CdS0.5625Se0.4375/In0.25Ga0.75Sb on GaSb(110) by HSE06+SOC -> hole barrier from the first layer into the second -1.754 eV, calculated first layer's gap 1.557 eV, calculated second layer's gap 0.428 eV
Au(001)/β-Ga₂O₃(100) interface with Sn on the Ga site, 2.83×10¹⁴ cm⁻² by DFT (r2SCAN) (remark: a lone dopant may differ; an idealized interface; this method failed its lab check on Si and Ge) -> segregation energy (from the interior of β-Ga2O3) -1.57 eV, shift of the electron barrier (doped less clean) 0.40 eV